Calculated properties

BN (F-43m), O on N's site, charge +1, no free-carrier scattering, 1e20 defects/cm³, 300 K, relaxation-time approximation by r2SCAN + T-matrix and Boltzmann transport (remark: this method missed its lab check on dopants that give free carriers; the defect's scattering is probably a little low) → phonon frequency at 50% cumulative lattice thermal conductivity 9.0 THz, phonon MFP at 50% thermal conductivity accumulation 370 nm
SiH2Cl2 adsorbed on Mo(110) by detailed balance with unit sticking on optB88-vdW//rev-vdW-DF2 (remark: the same calculation in rev-vdW-DF2 missed its lab check on binding energies; some starts fell apart, so it may be short-lived) → log10 of the desorption rate constant in s⁻¹ at 200 °C -9.1, log10 of the desorption rate constant in s⁻¹ at 300 °C -4.7, log10 of the desorption rate constant in s⁻¹ at 400 °C -1.5
O2 interstitial in amorphous In-Zn oxide with a cation ratio of In:Zn = 1:5 by HSE06 (relaxed in HSE06) (remark: a learned potential made the glass; not checked against measurements, and a related check on crystals missed; the sites that gave a value needn't be typical) → standard deviation σ of the (0/-2) transition energy level over sites adjoining voids 0.31 eV, standard deviation σ of the (0/-1) transition energy level over sites adjoining voids 0.35 eV
zinc-blende ZnSe (F-43m), La on Zn's site by DFT (r2SCAN) → Bader charge on La for defect charge state q = +1 1.80 e
transition state of the second step of aqueous silicon–nitrogen bond cleavage by HF in the silicon nitride model compound Si(NH2)(OH)2–NH2, 3 further explicit waters, etchant at 1 mol/L, associative path; at this point: Si-N breaks by B3LYP-D4/C-PCM → Si–N(leaving group) distance 2.876 angstrom, imaginary frequency magnitude 81 cm⁻¹
Rh (Fm-3m), randomly distributed substitutional P on Rh sites, concentration of 2.9 per 100 host sites, no thermal vibrations, isotropic average by LDA + Kubo-Greenwood on PBEsol geometries (remark: not checked against measurements) → ρ_res 11.7 micro-ohm cm, specific residual resistivity of the defects ρ0/c 4.1 μΩ cm per % of sites
the gas-phase dissociative electron attachment e⁻ + NbO(OH) → NbO⁻ + OH by ωB97M-V//ωB97X-D3(BJ) (remark: not checked against measurements) → thermochemical threshold Eth(0 K) 3.55 eV
a-InGaZnO4, O atom (bonded to 1 In and 3 Zn; 3.66 Å from the defect) at an O vacancy holding two H (charge +2; as one H on metal and a hydroxyl; the missing O was bonded to 3 In and 1 Ga; nearest metals In at 2.1 Å, In at 2.2 Å, Ga at 2.3 Å, In at 2.4 Å and Ga at 3.4 Å) by DFT (r2SCAN) (remark: such values missed their lab check; a learned potential made the glass) → C_Q(¹⁷O) 3.25 MHz, η (EFG) 0.78
Ru(0001) (clean surface), reaction C4H9S* → C4H8 + SH* at a full inhibitor layer of butanethiol (bound by BuSH → C4H9S* + ½ H2; 5.7 per nm²), 1.57 nm² surface unit cell by optB88-vdW//r2SCAN+rVV10 (remark: r2SCAN+rVV10 missed its lab check on layers' densities and losses; the product isn't quite the equation's) → reaction energy to the adsorbed products 0.66 eV, ΔE_rxn to the separated products 1.29 eV
the aqueous cleavage of the Si-O bond of SiF3-OAs(OH)2 (a cluster model of arsenic-doped oxide) by OH⁻, 3 further explicit waters, etchant at 1 mol/L, associative path by LC-ωPBE-D3(BJ)/SMD//B3LYP-D4 (remark: this method missed its lab check; in ωB97M-V/SMD it lies below a neighboring minimum, so is no barrier from that side) → TS4 Gibbs energy ΔG referenced to the separate reactants at 25 °C (transfer of hydrogen) -18.0 kJ mol⁻¹, Gibbs energy of the fifth transition state relative to the separated reactants (Si-O breaks and H transfer, 25 °C) -22.4 kJ/mol
m-HfO2, Sn dopant on a Hf site (Sn_Hf), M_tot = 1 μ_B at q = -1, M_tot = 0 μ_B at q = -2 by DD-r2SCAN (remark: one charge is never the lowest (negative U); the host also self-traps holes; such values missed their lab check) → vertical optical emission energy, defect to valence band, charge -2 before capture 3.65 eV, vertical photoionization energy for hole emission from charge state -1 6.06 eV
aqueous-phase reaction between H3PO4 and Si(OH)3(CH2SiH3) giving Si(OH)3(OP(O)(OH)2) and SiH3(CH3), purely implicit solvation in pure water, undissociated molecules at 1 M by r2SCAN-D4/SMD//B3LYP-D4 (remark: checked against only a few measurements) → ΔG at 25 °C -92.0 kJ mol⁻¹
gas-phase ligand exchange between Al(CH3)2Cl and AlI3 to form Al(CH3)2I and AlClI2 by collision-limit rate theory on ωB97M-V//ωB97X-D3(BJ) (remark: not checked against measurements; no saddle was found, and the real rate may be far lower) → decadic logarithm of an upper limit on the probability that a collision results in reaction at 100 °C in the high-pressure limit -0.2, decadic logarithm of an upper limit on the probability that a collision results in reaction at 200 °C in the high-pressure limit -0.2, decadic logarithm of an upper limit on the probability that a collision results in reaction at 300 °C in the high-pressure limit -0.2, decadic logarithm of an upper limit on the probability that a collision results in reaction at 400 °C in the high-pressure limit -0.1
Al2MgO4 spinel, F interstitial (F_i), chemical potentials referenced to the elemental phases by rev-vdW-DF2 with HSE06 band edges (remark: a lower state may be missing; not checked against measurements) → defect formation energy E^f for a mid-gap Fermi level 0.42 eV, stable charge state q at midgap EF -1 e
the gas-phase dissociative electron attachment e⁻ + SiH(NH2)2 → Si(NH2)2 + H⁻ by PBE0-D3(BJ)//ωB97X-D3(BJ) (remark: not checked against measurements) → thermochemical threshold Eth(0 K) 1.19 eV
Ir (fcc) sigma-3 (112)[1-10] symmetric tilt grain boundary containing Mn, Ir-site substitution at the loosest site, GB area per solute 0.72 nm² by DFT (r2SCAN) (remark: this method missed its lab check) → segregation energy relative to a substitutional site in bulk Ir (negative = favorable segregation) 0.06 eV
Cs + Bi system (two neutral atoms in free space), lowest potential curve found, separated-atom asymptote set to zero by scalar-relativistic CCSD(T) (remark: not checked against measurements; lacks spin-orbit coupling, which matters here) → pair interaction energy at an interatomic distance of 2 Å 10.96 eV, pair interaction energy at an interatomic distance of 2.2 Å 5.311 eV, pair interaction energy at an interatomic distance of 2.4 Å 2.501 eV, pair interaction energy at an interatomic distance of 2.6 Å 1.148 eV, pair interaction energy at an interatomic distance of 2.8 Å 0.291 eV, pair interaction energy at an interatomic distance of 3 Å -0.304 eV
amorphous indium-zinc oxide (1:3 In:Zn), O atom (neighbours Zn at 1.94 Å (which has 5 O), Zn at 1.99 Å (4 O), Zn at 2.00 Å (4 O), Zn at 2.01 Å (4 O)), no defects, quench #3 by DFT (r2SCAN) (remark: not checked against measurements; a learned potential made the glass) → O 1s binding energy shift in the initial-state approximation, relative to the O mean in the pristine film 0.36 eV
A15 Nb3Si (Pm-3n), r2SCAN-relaxed structure by LAK (remark: the lattice has imaginary phonons at 295 K in one or more functionals) → ρλ at constant λ 9.35 ×10⁻¹⁶ Ω m²
diamond cubic Si (Fd-3m), Al on Si's site next to interstitial O, in its lowest form at each charge by hybrid DFT (HSE06) → change in charged-state formation energy at EF = VBM, q = -1, hydrostatic ΔV/V = -1.5% 150 meV, change in charged-state formation energy at EF = VBM, q = -1, hydrostatic ΔV/V = +1.5% -150 meV, change in defect formation energy at -1% strain under uniaxial stress along [110] for charge state -1, most favorable orientation, Fermi level at the VBM -60 meV
thiophene adsorbed on amorphous SiO2 with 4.1 Si-CH3 per nm², non-dissociative adsorption, θ = 0.69 nm⁻² by r2SCAN+rVV10 (remark: one small patch, and a learned potential made the glass) → E_def(surface) 0.02 eV, molecular deformation energy on adsorption 0.00 eV, interaction energy of the deformed adsorbate and surface -0.59 eV, nonlocal vdW term of the adsorption energy -0.41 eV
V_O near the a-HfO2/a-InGaZnO4 interface, d = 4.1 Å from interface 2 into a-InGaZnO4, first shell 1 Ga / 3 In by hybrid DFT (HSE06) (remark: one site in one model; the defect moves or rebonds away from this site) → total spin moment in charge state +2 0.00 Bohr magnetons, shortest Ga-In distance across the vacancy in charge state +2 3.10 angstrom
gas-phase ion-pair formation e⁻ + MoCl5(NHMe2) → MoCl5⁻ + HNMe2⁺ + e⁻ by ωB97M-V//ωB97X-D3(BJ) (remark: not checked against measurements) → thermochemical threshold Eth(0 K) 4.98 eV
wurtzite GaN with Ca on 16.7% of the cation sites and Sn on 16.7% of the cation sites, stress-free, one quasi-random Ga32Ca8Sn8N48 cell by hybrid DFT (HSE06) (remark: not checked against measurements) → static dielectric constant perpendicular to c at fixed strain 10.52, clamped static relative permittivity along the c axis 11.99